First-principles data

Q: What does r²SCAN+rVV10 on rev-vdW-DF2 geometries give for an ordered monolayer of the alcohol C10H5F17O (R-OH → RO* + ½ H2, R = 1H,1H,2H,2H-perfluorodecyl) on bare Cu(100) (2.25 molecules per nm², 1 per cell) (remark: not checked against measurements)?
A: The monolayer formation energy per molecule from the uncoated substrate and the vapor (negative values favorable) is -1.45 eV and the surface work function prior to functionalisation is 4.65 eV.

Q: What does RPBE give for MoSi2 (C11b), (112)[1-10] symmetric tilt GB, Sn on Mo site (one solute atom per 0.82 nm²) (remark: not checked against measurements)?
A: The minimum segregation energy over all sites, relative to a substitutional site in bulk MoSi2 (negative if bound) is -2.13 eV.

Q: What does hybrid DFT (HSE06) give for the Si–Ti complex (SiAl–TiAl) in wurtzite AlN (P63mc) (in its lowest form at each charge) (remark: not checked against measurements)?
A: The (0/-) CTL above the VBM is 5.52 eV, the pressure derivative of the (0/-1) level position above the valence-band maximum is 13 meV/GPa and the ∂(E_CBM − ε(0/-1))/∂P is 31 meV/GPa.

Q: What does DFT (r2SCAN) give for H-decorated O vacancy near the interface of amorphous HfO2 on amorphous SiO2 (1.5 Å into the amorphous SiO2 from interface 1) (remark: one site in one model; not checked against measurements)?
A: The hydrogen binding energy with respect to interstitial H 4.0 Å into amorphous SiO2 (positive = bound), Fermi level in the middle of the amorphous HfO2 band gap is 1.74 eV.

Q: What does r²SCAN+rVV10 give for MoCl5 on rutile TiO2(110) with a chlorinated surface of 2.6 terminal and 2.6 bridging Cl per nm² (coverage 0.87 per nm², intact)?
A: The net charge of the adsorbed species by Bader partitioning is -0.01 e, the ΔE_vac on adsorption is 0.02 eV and the magnitude of the net Hirshfeld spin moment on the adsorbate is 0.96 μB.

Q: What does ωB97M(2) with measured sublimation enthalpies and rev-vdW-DF2's formation energy of the solid give for the reaction Ti(N(CH3)2)3Cp(g) + SiH4(g) → TiSi(s) + 3 CH3NCH2(g) + 5/2 C2H4(g) + H2(g) (remark: the same calculation in ωB97M-V missed its lab check)?
A: The ΔH(298 K) of reaction is 3.64 eV.

Task: estimate the PBEsol on rescaled r²SCAN geometries result for the Ge-O pair (Ge on Si's site and O off-centre on a vacant Ni site) in NiSi (Pnma) (MnP type structure, 96-site supercell, 2.86 Å apart, on lattice sites 2.39 Å apart, sharing no host neighbours, O beside 3 Si) (remark: not checked against measurements; may include binding to the vacancy beside O).
Answer: Eb (positive if bound) 0.182 eV

Q: What does r²SCAN+rVV10 give for ZrO2:Lu (Pca2₁, 6.25% cation-site substitution, 1.56% of O sites vacant for charge balance) ((111) film at +2% biaxial strain, one quasi-random Zr30Lu2O63 cell, uniform polarization reversal through the tetragonal structure) (remark: this method missed its lab check; the tetragonal structure is distorted; real films switch at far lower fields)?
A: The homogeneous-switching coercive field from the path's steepest slope, forward is 5.5 MV/cm and the intrinsic coercive field from the maximum slope of the switching path, backward is 4.8 MV/cm.

Task: estimate the HSE06 ΔSCF on r²SCAN+rVV10 geometries result for an O atom (bonded to C; accepting 2 H bonds from O) of intact adsorbed hexafluoroacetylacetone (enol) on hydroxylated (-111) surface of monoclinic HfO2 (2.3 terminal OH/nm², 2.3 bridging OH/nm², 2.3 H2O/nm²) (coverage 0.76 per nm²) (remark: not checked against measurements; at best metastable, as a reacted form is lower; a bond of the surface opens).
Answer: ΔEB(O 1s) vs. O bonded to C in gas-phase Hhfac -2.60 eV

Task: estimate the DFT (r2SCAN) result for CdTe (space group F-43m) doped with 4.5×10²⁰ cm⁻³ Cl occupying 3.12% of the Te sublattice (periodic array of neutral dopants, at the undoped r2SCAN+rVV10 lattice, no spin-orbit coupling) (remark: the same calculation in HSE06 missed its lab check; the Fermi level is uncertain; the sampled k-points may miss some valleys).
Answer: Fermi energy EF above the valence-band maximum (VBM) 2.074 eV and optical band gap widening 0.972 eV

Task: estimate the detailed balance with unit sticking on rev-vdW-DF2 result for CH3OH on Al/Cu-terminated η2-CuAl(001) (axis setting b < c < a) (remark: this method missed its lab check on binding energies).
Answer: desorption rate constant at 200 °C, log10(k/s⁻¹) 6.3, desorption rate constant at 300 °C, log10(k/s⁻¹) 8.0 and desorption rate constant at 400 °C, log10(k/s⁻¹) 9.1

Q: What does optB88-vdW//rev-vdW-DF2 give for the reaction CH3C(CH2)NCHCHNC(CH3)CH3* → CH3C(CH3)NCHCHN* + CH3CCH2* on Al-terminated NiAl(100) (remark: not checked against measurements)?
A: The reaction energy relative to isolated adsorbed species, without coadsorbate interactions is -0.02 eV.

Task: estimate the PBEsol ΔSCF on r²SCAN+rVV10 geometries result for a surface N atom (bonded to 3 Si; 2.0 Å below the adsorbate-free surface's top heavy atom; one of 2 alike) beside reacted SiCl4 (split into Cl2Si (on N) and 2 × Cl (on Si)) on bare β-Si3N4(10-10) (coverage 0.76 per nm²) (remark: its lab check passed, but had no case like this; other products may be lower).
Answer: N 1s BE (vs. E_vac of the adsorbate-free surface, one-point calibration to experiment) 403.55 eV and N 1s chemical shift referenced to the substrate's own N 1s line -0.11 eV

Q: What does hybrid DFT (HSE06) give for Cd on Ga's site next to Cd on Ga's site in zinc-blende GaP (F-43m) (charge -1, spin 1/2, about C2v symmetry, nucleus: P with 4 Ga at 2.35 to 2.36 Å, 6.61 Å from the atom with the most spin, mean of 4 alike) (remark: the isotropic part lacks core polarization)?
A: The ³¹P Fermi contact hyperfine constant is 6.95 MHz and the ³¹P dipolar HFC A_dip (A∥ = A_iso + 2A_dip) is 5.27 MHz.

Task: estimate the DFT (r2SCAN) result for Sn at the coincidence interface of Rh(111) with N-terminated TiN(111) (one solute atom per 1.00 nm², matched at 16:13 surface cells, rotated by 13.9°, TiN strained by -0.4% and -0.4%) (remark: not checked against measurements; an idealized interface, with no sites tried inside the TiN).
Answer: impurity segregation energy from substitutional solution in bulk rhodium, energetically most favourable site (negative if bound) -0.22 eV

Q: What does PBEsol on r²SCAN geometries give for the recoil ejection of Al from the surface of hydroxylated α-phase Al2O3(0001) bearing 15.3 μ-OH per nm² (kick along the outward normal to the Al atom, which has 6 Al-O bonds to the surface and lies 1.76 Å below the highest atom, 1.37 nm² cell at 0 K) (remark: not checked against measurements)?
A: The unrelaxed removal energy of neutral Al (all atoms fixed) is 16.84 eV.

Q: What does r²SCAN + Landauer transport give for Al at the symmetric Σ9 (114)[1-10] tilt GB in W (bcc) (substituting for W, 1.17 solute atoms per nm²) (remark: this method missed its lab check on pure metals' clean boundaries; the functionals differ widely on the added resistance; may not be converged)?
A: The added area-specific resistance vs. the undoped boundary is 0.030 fΩ m², the resistance-area product is 1.36 fΩ m², the mean electron reflectivity is 54.2 % and the conductance per area from the Landauer formula is 0.3988 ×10¹⁵ S/m².

Task: estimate the r²SCAN on HSE06 geometries result for the Mg–F complex (Mg_{Ga}–F_{i}) in wurtzite GaN (charge -1, spin 1/2, about Cs symmetry, nucleus: N with 3 Ga at 1.89 to 1.95 Å, with the most spin).
Answer: ¹⁴N NQCC 3.79 MHz and atomic spin population (Voronoi partitioning) 0.779 electrons

Task: estimate the rev-vdW-DF2 result for the dissociation of adsorbed CH3N(CH3)CH2CH into adsorbed CH3N(CH3)CHCH and H on the Co/Si-terminated CoSi2(110) surface.
Answer: d(C–H) at the transition state for the bond being cleaved 1.49 angstrom, absolute value of the transition-state imaginary frequency, frozen slab 751 cm⁻¹, net QTAIM charge on the adsorbate in the transition state -0.96 e and zero-point energy correction to the forward activation energy -0.15 eV

Q: What does r²SCAN-D4/SMD//B3LYP-D4 with no outer waters give for the aqueous conversion of [Sn(NH3)(H2O)4]²⁺ (roughly square pyramidal, singlet) to [Sn(NH3)(H2O)3]²⁺ (seesaw, singlet) (balanced by liquid water) (remark: not checked against measurements)?
A: The ΔG°(25 °C) is -0.5 kJ/mol.

Task: estimate the HISS result for the C_Si defect near the SiO2/4H-SiC interface, polar-face model 3 (3.2 Å into the 4H-SiC from interface 1, the Si face, (0001), of 4H-SiC against SiO2, at a site bonded to 4 C) (remark: one site in one model; shallow levels aren't counted).
Answer: equilibrium defect charge at EF − EV = 0, referenced to the 4H-SiC valence band 1 e and defect charge state with the Fermi level at the conduction band edge of 4H-SiC -1 e

Q: What does HSE06 on r²SCAN geometries give for an O atom (neighbours Zn at 1.86 Å (which has 2 O), Ga at 1.87 Å (5 O), Zn at 1.97 Å (4 O); 1.79 Å from the defect) at an O vacancy with one H 3.9 Å away (charge 0; as H on metal; the missing O was bonded to 2 Ga and 1 Zn; the metals nearest to the vacant site are Zn at 1.4 Å, Ga at 1.9 Å, Ga at 2.3 Å, Zn at 3.1 Å and Zn at 3.7 Å) in amorphous oxide with a metal composition of In:Ga:Zn = 1:3:2 (remark: a learned potential made the glass; this form is never the stable one in HSE06)?
A: The s-like net spin within the atom's PAW radius is 0.004 electrons and the p-electron spin moment of the atom within its PAW sphere is 0.066 electrons.

Q: What does hybrid DFT (HSE06) give for Sb on Si's site next to Te on Si's site in diamond cubic Si (Fd-3m) (charge 0, spin 1/2, about C3v symmetry, nucleus: Te with 3 Si at 2.56 to 2.57 Å and 1 Sb at 3.25 Å, part of the defect, 2.56 Å from the atom with the most spin) (remark: the cell is far too small for this state; the isotropic part lacks core polarization; in a test radical the isotropic part was over 25% off the all-electron value)?
A: The Fermi contact hyperfine coupling of ¹²⁵Te is -1984 MHz and the anisotropic ¹²⁵Te hyperfine constant b (A∥ = a + 2b) is -47.5 MHz.

Q: What does HSE06 + transition-state theory with r²SCAN prefactors give for oxygen interstitial (O_i) in amorphous In-Ga oxide with In:Ga = 2:1 (mean over sites) (remark: a learned potential made the glass; not checked against measurements; it may sooner change its charge at some sites; a lower hop is often missed)?
A: The log10 Γ for the lowest-barrier hop of the extra oxide ion, Γ in s⁻¹, q = -2, 100 °C is 2.2, the log10 Γ for the lowest-barrier hop of the extra oxide ion, Γ in s⁻¹, q = -2, 250 °C is 5.4 and the log10 Γ for the lowest-barrier hop of the extra oxide ion, Γ in s⁻¹, q = -2, 400 °C is 7.1.